compound  symmetry  case  method  result
In  P4_132  -  r2SCAN+rVV10  electronic density of states near the Fermi level (within about 0.4 eV) 0.390 states/eV per atom
LiAlSi  F-43m  Ge substituting for Si, 1 in 16  r2SCAN+SOC  energy of substitution -0.32 eV
Fe4ZnGaC2  P-6m2  neutral vacancy on the Zn sublattice, 32 atoms per supercell  GGA-PBEsol  electronic density of states near the Fermi level (within about 0.4 eV) 0.735 states/eV per atom; degree of spin polarisation around EF -51.01 %; total spin magnetic moment of the cell 20.07 μ_B; largest local spin magnetic moment μ_spin 1.424 μ_B
SrPd5Bi2  Immm  -  GGA-PBEsol  electronic density of states near the Fermi level (within about 0.2 eV) 0.516 states/eV per atom